Simulation summary

LaPdGeC (space group P4/nmm)
functional: DFT-PBEsol
remark: without LO-TO splitting
top optical phonon: 723 cm-1

TaTi2W3 (space group P4/mmm)
functional: OFR2
energy of formation: 0.04 eV/atom

trigonal AlCu2 (space group P-3m1)
functional: DFT-r2SCAN
remark: doubtful: it includes the strain energy of another functional's geometry
energy of formation: -0.22 eV/atom
experiment: AlCu2 (phase not stated): formation enthalpy -16.5 kcal/mol (298 K)

cubic Cu4AgCa (space group F-43m)
functional: vdW-DF3-opt2
energy of formation: -0.15 eV/atom

orthorhombic ZnBeSe2 (space group Pna21)
functional: DFT-PBEsol
energy of formation: -0.73 eV/atom

HgCdSSe (space group P63mc)
functional: N12-SX
computed band gap: 0.77 eV

CsMg4P3 (space group P4/mmm), on the lattice of CsMg4As3
functional: DFT-r2SCAN
static permittivity: 15.5

rhombohedral In2Sc2BN5 (space group R3m)
functional: DFT-HSE06
lowest optical phonon at the zone centre (negative if imaginary): -601.1 cm⁻¹

tetragonal MnCrV4 (space group P4/mmm)
functional: DFT-HSE06
energy of formation: 0.24 eV/atom

AlBrI2 (space group P-1)
functional: DD-r2SCANH
computed smallest direct gap: 5.840 eV

rhombohedral HfZnO3 (space group R3c)
functional: vdW-DF2
energy of formation: -2.96 eV/atom

monoclinic Sc5LaO9 (space group Cm), -0.8% strain applied along the [010] axis
functional: DFT-r2SCAN
longest distance from La to its first shell of neighbours: 2.575 Å
mean transverse strain: 0.229 %

monoclinic Cd2OS (space group Cm)
functional: GW (G0W0 from r2SCAN)
computed band gap: 1.11 eV

hexagonal Hf2TiB6 (space group P6/mmm)
functional: DFT-PBEsol
remark: without LO-TO splitting
top optical phonon: 891 cm-1

triclinic Zn2Cd4Se2Te3S (space group P1), (100) biaxial strain, ε = +1%
functional: DFT-HSE06
lattice constant a: 7.040 Å
lattice constant b: 7.603 Å
lattice constant c: 7.606 Å
density: 5.403 g/cm³
mean distance to the nearest neighbour: 2.554 Å
shortest distance from Zn to its first shell of neighbours: 2.382 Å

orthorhombic PbAg2SrGe (space group Imm2)
functional: MS-B86bl
remark: doubtful: it includes the strain energy of another functional's geometry
energy of formation: -0.28 eV/atom

tetragonal InPtRhSc (space group I-4m2)
functional: DFT-PBEsol
lowest optical phonon at the zone centre (negative if imaginary): 115.9 cm⁻¹
resistivity from phonons at 300 K (in the basal plane): 31.56 μΩ cm
resistivity from phonons at 300 K (along c): 3.339 μΩ cm
electron-phonon coupling constant λ: 0.166
electrons' mean free path at 300 K: 18.31 nm

beta′-Cu4Ti
functional: DFT-PBEsol
bulk modulus: 163 GPa

IrIn (space group Pm-3m)
functional: TM
volume: 16.6 Å³/atom

Sc3InN4 (space group Pm-3m), at 2.5 GPa
functional: optB86b-vdW
volume: 11.6 Å³/atom

Zr3TiN (space group Pm-3m)
functional: HSEsol+SOC
bulk modulus: 156 GPa

RuCoAl (space group Cmcm)
functional: DFT (LDA)
density of states within about 0.2 eV of the Fermi level: 1.149 states/eV per atom
spin polarisation near the Fermi level: -25.64 %
largest spin moment on one atom: 1.448 μB

SrCaAu2Ga2 (space group P-3m1), +1.5% uniaxial strain along [1-100]
functional: DFT-r2SCAN
mean transverse strain: -0.466 %

monoclinic Nb2SrSe6 (space group C2/m)
functional: DFT-r2SCAN
volume: 29.6 Å³/atom

cubic InAgIrZr (space group F-43m), with the lattice vectors of ZrIrCuIn
functional: DFT-r2SCAN
lowest optical phonon at the zone centre (negative if imaginary): 101.0 cm⁻¹

PbZrO3 (space group P21/m), at 12 GPa
functional: r2SCAN+rVV10
computed band gap: 3.14 eV

trigonal Bi2Sn2STe4 (space group P-3m1)
functional: DFT-HSE06
computed band gap: 0.67 eV

rhombohedral ZrZnF6 (space group R-3)
functional: DFT-PBEsol
static permittivity: 7.2

tetragonal AlCd2AgTe4 (space group I-42m), P = 3 GPa
functional: DFT-PBEsol
remark: doubtful
mean electronic relative permittivity: 8.880
long-wavelength refractive index (mean over directions): 2.980

half-Heusler NiYSb, (001)-plane biaxial strain: -3.6%, cell clamped out of plane
functional: revTPSS
computed smallest direct gap: 1.296 eV

triclinic ZrHfSSe3 (space group P1)
functional: r2SCAN+D3(BJ)
volume: 24.7 Å³/atom

Co2MnIn (space group Fm-3m)
functional: DFT-PBEsol
net moment: 1.08 μB/atom